{"formula": "Cd₃Hg₃MgS₇", "sg": "Cm, no. 8", "xc": "PET-OMat-S (machine-learned potential)", "G_VRH [GPa]": 17.29, "isotropic Young's modulus in the Voigt–Reuss–Hill (VRH) scheme [GPa]": 46.69, "polycrystalline Poisson's ratio ν (Hill average)": 0.350}
{"formula": "Mn₂SSe₂", "sg": "R3̄m, no. 166", "xc": "rVV10", "G_VRH [GPa]": 21.12, "isotropic Young's modulus in the Voigt–Reuss–Hill (VRH) scheme [GPa]": 53.21, "C11 [GPa]": 90.20, "C12 [GPa]": 22.47, "C13 [GPa]": 19.89, "C33 [GPa]": 45.45}